- C2 Ca1 Ru2 [I4/mmm, #139], (100) slab, 7.5 Å thick film: r²SCAN+SOC work function 4.44 eV
- Bi1 Sb3 Se4 Te2, arsenic incorporated on the tellurium sublattice (next to 1 Bi and 5 Sb) in a sheet, site fraction 1/4: PBEsol+D3(BJ) (remark: doubtful) work function 5.56 eV